Crystal & Space group & System & Theory & Result \\
\hline
intermetallic Sr2Ni3 (1 1 0) surface & Cmce & 4.5 Å thick & HSE12 & density of states within about 0.4 eV of the Fermi level 0.525 states/eV per atom \\
yttrium rhodium tin phosphide (YRh5SnP2) & P4/mmm & neutral Rh(Sn) center, 36-atom supercell & DFT (PBEsol) & density of states within about 0.4 eV of the Fermi level 0.632 states/eV per atom \\
barium magnesium copper selenide (BaMgCuSe3) & Cmcm & S(Se) center (4-fold site), 1-in-18 replacement & DFT (PBEsol) & density of states within about 0.4 eV of the Fermi level 0.607 states/eV per atom \\
intermetallic ZrRuPdGa & I-4m2 & neutral Ru(Ga) center, 32-atom supercell & r2SCAN+SOC & density of states within about 0.4 eV of the Fermi level 0.394 states/eV per atom \\
intermetallic Fe3Pt2Pd2Ni3 & P4mm & Ag(Pt) center (next to 8 Ni and 4 Pt), with 25% silver & MS0 & density of states within about 0.4 eV of the Fermi level 0.670 states/eV per atom; spin polarisation near the Fermi level -51.41 %; net spin moment of the cell 25.53 μB; largest spin moment on one atom 3.159 μB \\
zirconium gold carbide (Zr3AuC) & Cmcm & neutral H(i) center, 30-atom supercell & r2SCAN+SOC & density of states within about 0.4 eV of the Fermi level 0.568 states/eV per atom \\
intermetallic Zr4NiGa & P4/mcc & - & hybrid DFT (HSE06) & density of states within about 0.4 eV of the Fermi level 0.898 states/eV per atom \\
Mg4ScSe5 & I4/mmm & Ca substituting for Mg (site 2 of 2), 1 in 20 & r2SCAN+SOC & density of states within about 0.4 eV of the Fermi level 0.216 states/eV per atom \\